aluminum phosphide (AlP) in Pa3̄, neutral P monovacancy, Al-rich limit, 32-atom supercell | RPBE (remark: doubtful: it includes the strain energy of another functional's geometry) | E_form: 2.13 eV
Nb₂WMoSe₈ in Pmm2, neutral Nb monovacancy (site 1 of 2), supercell size: 24 atoms, reference: pure elements | MACE-MPA-0 (machine-learned potential) (remark: doubtful: it includes the strain energy of another functional's geometry) | E_form: 4.22 eV
InAlAsSb in P3m1, neutral In monovacancy (next to 4 As), supercell size: 36 atoms, reference: pure elements | PET-OMat-S (machine-learned potential) | E_form: 2.89 eV
Heusler Ni₂ZnGe, neutral Zn monovacancy, supercell size: 32 atoms, reference: pure elements | PBEsol | E_form: 0.72 eV
HfZrTi₂O₈ in Pm, neutral O monovacancy (site 3 of 8), supercell size: 24 atoms, reference: pure elements | PBE (remark: doubtful: it includes the strain energy of another functional's geometry) | E_form: 5.73 eV
BiSbTe₃ in Cm, neutral Bi monovacancy (site 2 of 3), supercell size: 40 atoms, reference: pure elements | SevenNet-0+D3(BJ) (machine-learned potential) | E_form: 1.39 eV
CoNiSi₄ in P4/mmm, neutral Si-on-Co antisite, 24-atom supercell at -1% equibiaxial strain parallel to (001), pure elements as reservoirs | PBEsol | E_form: 3.86 eV
GeSi3O8 in C2, neutral Si vacancy (site 2 of 2), 24-atom cell, from the pure elements | LAK (remark: doubtful: it includes the strain energy of another functional's geometry) | E_form: 15.88 eV
Mg₂HfSiO₆ in R3, neutral Mg-on-Si antisite, supercell size: 40 atoms, reference: pure elements | PBE (remark: doubtful: it includes the strain energy of another functional's geometry) | E_form: 5.40 eV
CuPt-ordered Ga₂PAs in R3m, neutral Ga-on-As antisite, supercell size: 28 atoms, reference: pure elements | r2SCAN | E_form: 2.55 eV
BaCaGa4P4 in P-3m1, neutral F interstitial, 30-atom cell, from the pure elements | PBE | E_form: -3.25 eV
2H-silicon carbide, neutral H interstitial, Si-rich limit, 48-atom supercell | vdW-DF-C09 (remark: doubtful: it includes the strain energy of another functional's geometry) | E_form: 2.63 eV